Calculated properties

Crystal  Symmetry  System  Method  Remark  Result
the aqueous oxidation of the Si-Ge bond of Si(GeH3)3-GeH3 (a cluster model of SiGe) by H2SO5  -  3 further explicit waters, etchant at 1 mol/L, its parts already together, one-step oxidation  r²SCAN-D4/SMD//B3LYP-D4  this method missed its lab check  Gibbs free energy of the reactant complex relative to the separated reactants at 25 °C 34.9 kJ/mol; Gibbs energy barrier ΔG‡ from separated reactants, new Si-O and Ge-O bonds, cleaved Si-Ge and O-O bonds and 2 H transfers, 25 °C 85.8 kJ/mol; G(product complex) − G(separated reactants) at 25 °C -373.9 kJ/mol
clean Si₀.₅Ge₀.₅(100)-p(2×2) with buckled dimers  -  surface Si atom (bonded to 2 Ge, and to 2 O of the adsorbate; 1.2 Å below the adsorbate-free surface's top heavy atom) beside reacted O2 (split into O (on Si) and O (on Ge and Si)), surface concentration Γ = 0.82 nm⁻²  r²SCAN ΔSCF on r²SCAN+rVV10 geometries  one random arrangement of the alloy; other products may be lower  EB(Si 2p3/2) (adsorbate-free surface E_vac = 0, calibrated to one experimental line) 105.74 eV; Si 2p3/2 core-level shift with respect to the substrate line 1.53 eV; initial-state part of BE(Si 2p3/2) − BE(substrate Si 2p3/2) 1.03 eV; Si 2p3/2 core-level shift from the substrate line (final-state part only) 0.50 eV
Sn atom dissolved interstitially in amorphous Zr₂Al₂O₇  -  charge state q = +4, lowest-energy site per supercell, averaged over supercells  r²SCAN  this method missed its lab check; a learned potential made the glass  separation of the tin atom from its closest neighbor 1.98 angstrom
gaseous CMe2  -  name: dimethylcarbon  G0W0@ωB97X-D3(BJ)//ωB97X-D3(BJ)  not checked against measurements; a ground state's spin is unsure  electron binding energy of occupied level 7, numbered downward from the highest with degenerate levels taken together 23.0 eV; electron binding energy of occupied level 8, numbered downward from the highest with degenerate levels taken together 25.5 eV
short-circuited Al(111)/wurtzite Al₀.₆₇Sc₀.₃₃N(0001)/Al(111) capacitor  -  8 cation planes thick, ordered alloy with zigzag chains of the rarer cation, fcc Al strained to fit the film, abrupt single-domain model, polarized from bottom to top, with one N moved from the film's outermost layer into the electrode at the bottom interface, one per 55 Å², neutral cell, planes counted from the interface that the polarization points away from  r²SCAN+rVV10  not checked against measurements; an electrode reconstructed  defect-induced band shift in cation layer 1 with respect to the Fermi level -0.34 eV; defect-induced band shift in cation layer 2 with respect to the Fermi level -0.09 eV; defect-induced band shift in cation layer 3 with respect to the Fermi level -0.06 eV; defect-induced band shift in cation layer 4 with respect to the Fermi level -0.06 eV; defect-induced band shift in cation layer 5 with respect to the Fermi level -0.04 eV; defect-induced band shift in cation layer 6 with respect to the Fermi level -0.03 eV
ferroelectric orthorhombic hafnium(IV) oxide  -  F(O)-C(O) associate, charge 0, spin 1/2, on the O site with 3 Hf at a mean 2.10 Å and the O site with 4 Hf at a mean 2.18 Å, about C1 symmetry, nucleus: Hf with 6 O at 2.04 to 2.29 Å and 1 C at 2.23 Å, 2.23 Å from the atom with the most spin  DD-PBE0 on HSE06 geometries  this charge is never the stable one; the electron may be partly the host's own  spin density integrated over the atom's Voronoi cell 0.051 electrons
hydrolytic cleavage of the Si–O bond in aqueous Si(OH)₃-OH  -  associative route in pure H₂O, 4 explicit waters in addition to the reactants  ωB97M-V/C-PCM//B3LYP-D4  this method missed its lab check; in ωB97M-V/SMD it lies below a neighboring minimum, so is no barrier from that side  ΔG at 25 °C from the separated reactants to the first transition state (Si–O bond formation with hydrogen transfer) 89.3 kJ/mol; ΔG(separated reactants → TS2) at 25 °C with 2 H transfers in TS2 96.7 kJ/mol
a-In–Ga–Zn–O with cation ratio In:Ga:Zn = 1:4:1  -  O atom (bonded to 3 Ga at 1.90 to 1.95 Å), no defects, quench #7  r²SCAN with semicore states  such values missed their lab check; a learned potential made the glass  ¹⁷O QCC (C_Q) 6.09 MHz
amorphous oxide of In and Ga in the atomic ratio 1:2  -  Ga atom (bonded to 4 O; 3.80 Å from the defect) at interstitial H (charge -1; as H on metal; nearest metals Ga at 1.7 Å, In at 1.9 Å, In at 2.4 Å, Ga at 2.9 Å and Ga at 3.4 Å)  HSE06 on r²SCAN geometries  such values missed their lab check; a learned potential made the glass; usually not the lowest form at this charge  quadrupole interaction constant C_Q of the ⁷¹Ga nucleus -16.8 MHz
the aqueous cleavage of the Hf-O bond of HfF3-OHf(OH)3 (a cluster model of HfO2) by HF2⁻  -  3 further explicit waters, etchant at 1 mol/L, a path on which the metal first binds the new group  LC-ωPBE-D3(BJ)/SMD//B3LYP-D4  this method missed its lab check; includes the metal's uptake of water; the metal may hold too few waters; forms with a further bridge, which can be much lower, were left out  G(product complex) − G(separated reactants) at 25 °C -184.4 kJ/mol
Si(110)/SiO₂/HfO₂ stack  -  Hf atom (bonded to 6 O at 1.94 to 2.70 Å; 2.3 Å from the defect's centre; 1.4 Å into the amorphous HfO2 from the SiO2/HfO2 interface nearest the channel's upper face) at an O vacancy (charge +2; 0.6 Å into the amorphous SiO2 from the SiO2/HfO2 interface nearest the channel's upper face) in a stack  HSE  one small model of the interface; includes a wider rearrangement of the stack  ground-state IAO charge of Hf 1.59 e
α-Al2O3  R-3c  Ge on Al's site next to La on Al's site, charge +1, atom: O with 3 Al at 1.88 to 2.00 Å and 1 Ge at 1.89 Å, 1.9 Å from the defect  r²SCAN ΔSCF  such values missed their lab check  ΔBE(O 1s) vs. defect-free bulk 0.60 eV; initial-state contribution to the O 1s core-level shift relative to the perfect crystal 0.93 eV; final-state relaxation contribution to the O 1s BE shift from the perfect-lattice value -0.33 eV
amorphous Si₃N₄ with 4.3 NH₂/nm² and 4.3 NH/nm²  -  band of the antisymmetric N-H stretch of NH2 bonded to Si (the lower in wavenumber of 2 such; one mode per cell) at the reacting site before the step N-H* + SiMe3(NMe2) → N-SiMe3* + HNMe2, slab model with a cell area of 1.2 nm²  rev-vdW-DF2  not checked against measurements; one small patch, and a learned potential made the glass  IIR per cell (E ⊥ surface) 0.7 km/mol
Al2O3 on GaN(0001)  -  Ga atom (bonded to 1 O at 1.89 Å and 3 N at 1.95 to 1.96 Å; 2.3 Å from the defect's centre; 0.7 Å into the GaN from the interface at the Ga face (0001) of GaN) at interstitial H (charge +1; 2.2 Å into the GaN from the interface at the Ga face (0001) of GaN) in a stack  PBEsol ΔSCF on HSE06 geometries  atoms' shifts narrowly missed their lab check; one small model of the interface; the glass has partly ordered  Ga 2p core-level shift relative to the same atom in the defect-free structure 0.37 eV; Ga 2p chemical shift due to initial-state effects, relative to the same atom in the defect-free system 0.35 eV; Ga 2p ΔBE, final-state part (with defect minus without, same atom) 0.02 eV
(101)-twinned MnP-type NiSi with Ni replaced by Mn at the twin boundary  -  0.99 solute atoms/nm²  LDA + Landauer transport  the same calculation in r2SCAN missed its lab check on pure metals' clean boundaries; a lower structure may exist; the solute hardly binds there; the solute's site lies off the boundary plane; the functionals differ widely on the added resistance; what a magnetic solute adds depends strongly on the functional; may not be converged  specific resistance of the spin-up channel 2.76 fΩ m²; spin-down areal resistance 3.37 fΩ m²
non-crystalline InGaZnO₄ with OH, rearranged, then with 0.9 bromine per nm² replacing OH  -  recoil ejection of Br from the surface, Br recoil perpendicular to and away from the surface, outermost site, 1 Br–In surface bond, cell area 1.16 nm², 0 K  r²SCAN  not checked against measurements; a learned potential made the glass  rigid dissociation energy for loss of neutral Br (no atoms relaxed) 3.87 eV
a-In–Ga–Zn–O with cation ratio In:Ga:Zn = 2:3:1  -  Ga atom (bonded to 5 O; 2.64 Å from the defect) at an O vacancy holding two H (charge +2; as one H on metal and a hydroxyl; the missing O was bonded to 2 In and 2 Ga; nearest metals Ga at 1.9 Å, Ga at 2.4 Å, In at 2.5 Å, In at 3.0 Å and In at 3.4 Å)  HSE06 on r²SCAN geometries  such values missed their lab check; a learned potential made the glass  quadrupole interaction constant C_Q of the ⁷¹Ga nucleus 17.9 MHz
the gas-phase protolysis Pt(CH3)2(CO)2 + HBr → Pt(CH3)Br(CO)2 + CH4  -  -  PW6B95-D3(BJ)//ωB97X-D3(BJ)  the same calculation in ωB97M-V missed its lab check on activation energies  activation enthalpy ΔH‡ at 298 K for the singlet pathway from isolated reactants 65.1 kJ/mol
the reaction CH3CH2I* → CH3CHI* + H* on Mo(110) precovered with 3.6 PF3 per nm²  -  1.12 nm² cell  RPBE//rev-vdW-DF2  not checked against measurements  ΔE of reaction with adsorbates at infinite separation 1.54 eV
ML NbOI₂ (NbOI₂ structure)  -  at +2% strain along the halogen-bridged axis with the other axis held, in a form with the cell's two metals shifted opposite ways, on the polar form's lattice  r²SCAN+rVV10  not checked against measurements  total energy with respect to the polar structure 3.22 meV per 8-atom cell
GaAlSb2  P-4m2  Br on Sb's site, an ordered alloy  r²SCAN+rVV10 with HSE06 band edges  a further charge may be stable  most positive stable charge state 2 e; lower limit of the stable charge states 0.00 e
reaction Sc(Me-amd)Cp2(g) + 1/3 Si3H8(g) → ScSi(s) + 2 CpH(g) + C2H4(g) + 2 HCN(g) + 11/6 H2(g)  -  Me-amd: N,N'-dimethylacetamidinate  optB88-vdW//rev-vdW-DF2  this method missed its lab check, putting depositions too far uphill  reaction energy (electronic) 6.40 eV; ΔrG at 200 °C, pi = 1 bar for every gas 2.20 eV; ΔrG at 300 °C, pi = 1 bar for every gas 1.43 eV; ΔrG at 400 °C, pi = 1 bar for every gas 0.67 eV
diffusion of O within the plane of the Σ3 (111)/[1-10] symmetric tilt GB of FCC Ir  -  -  r²SCAN  this method missed its lab check  substitutional oxygen energy relative to the most stable oxygen state there 0.00 eV; interstitial O energy relative to the most stable O site there 0.36 eV
the reaction SiHF2* → SiF2* + H* on Si-terminated HfSi(210) (axes b < c < a)  -  -  optB88-vdW//rev-vdW-DF2  the same calculation in rev-vdW-DF2 missed its lab check  Ea from the adsorbed reactant 0.37 eV